DFT results

Formula	Symmetry	Functional	Heat of formation [eV per atom]
AgRhTiS4	Imma	r2SCAN	-0.89
AgCrO2(SO4)	P21/m	r2SCAN+U	-1.36
Ca2TiO2S2	I4/mmm	r2SCAN	-2.77
K2Ni2CoF9	P4/nmm	r2SCAN+U	-2.51
Ag5Pb2O6	P-31m	r2SCAN	-0.57
YMgGa	P-62m	r2SCAN	-0.58
K4Cr3O6Cl7	C2/m	r2SCAN	-1.84
CsHoS2	R-3m	r2SCAN+rVV10	-2.18